- α-cristobalite SiO₂(101) surface with 4.9 single silanol groups per nm², band of the O-H stretch of weakly hydrogen-bonded OH bonded to Si (one mode per cell) at the reacting site after the step Y-O-H* + HfCl4 → Y-O-HfCl3* + HCl (earlier: YCp3 binds at O-H and loses Cp as CpH, then H2O replaces the grafted group's Cp with OH, releasing CpH (twice)), 1.6 nm² cell: PBEsol (remark: another conformer than in r2SCAN+rVV10; one OH had gained or lost an atom beforehand, which the equation doesn't show; the product may have lower forms) mean internuclear distance r of the bonds taking part in the stretch 0.980 Å